DFT results

| crystal | system | functional | remark | smallest-magnitude principal value of the ¹¹B hyperfine tensor [MHz] | intermediate-magnitude principal value of the ¹¹B hyperfine tensor [MHz] | largest-magnitude principal value of A(¹¹B) [MHz] | core-polarization contribution to the ¹¹B isotropic hyperfine coupling constant [MHz] |
|---|---|---|---|---|---|---|---|
| c-BN | nearest-neighbor C_B–Hᵢ pair, charge -1, spin 1/2, about Cs symmetry, nucleus: B with 4 N at 1.53 to 1.57 Å, 2.21 Å from the atom with the most spin, mean of 2 alike | HSE06 | this charge is never the stable one; in a test radical the isotropic part was over 25% off the all-electron value | 4.48 | 5.42 | 8.87 | -0.04 |